Calculated properties

[r2SCAN] Ir2Si (Pnma), dilute Ag solute: enthalpy of solution of Ag = 1.25 eV, enthalpy of solution of Ag at saturation = 1.25 eV, change in crystal volume on incorporating a single silver impurity = 3.3 Å³
[r2SCAN] Zr4CN3 (R-3m, #166), dilute Ag impurity: enthalpy of solution of Ag = 2.59 eV, enthalpy of solution of Ag at saturation = 2.59 eV, change in crystal volume on incorporating a single silver impurity = 2.6 Å³
[r2SCAN] Ti5MoN6 (C2/m, #12), dilute Ag impurity: enthalpy of solution of Ag = 3.32 eV, enthalpy of solution of Ag at saturation = 3.32 eV, change in crystal volume on incorporating a single silver impurity = 5.9 Å³
[PBEsol] hexagonal TiB2, dilute Ag impurity: enthalpy of solution of Ag = 3.49 eV, enthalpy of solution of Ag at saturation = 3.49 eV, change in crystal volume on incorporating a single silver impurity = 5.0 Å³
[r2SCAN] Ta3GaC (Cmcm, #63), dilute Ag impurity: enthalpy of solution of Ag = 1.78 eV, enthalpy of solution of Ag at saturation = 1.78 eV, change in crystal volume on incorporating a single silver impurity = 3.8 Å³
[r2SCAN] RuB (P-6m2), dilute Ag solute: enthalpy of solution of Ag = 3.26 eV, enthalpy of solution of Ag at saturation = 3.26 eV, change in crystal volume on incorporating a single silver impurity = 4.0 Å³
[r2SCAN] ScHf3N (Pmn21, #31), dilute Ag impurity: enthalpy of solution of Ag = 1.11 eV, enthalpy of solution of Ag at saturation = 1.71 eV, change in crystal volume on incorporating a single silver impurity = -4.4 Å³
[LDA] B27 TiSi, dilute Ag impurity: enthalpy of solution of Ag = 1.82 eV, enthalpy of solution of Ag at saturation = 1.82 eV, change in crystal volume on incorporating a single silver impurity = 7.3 Å³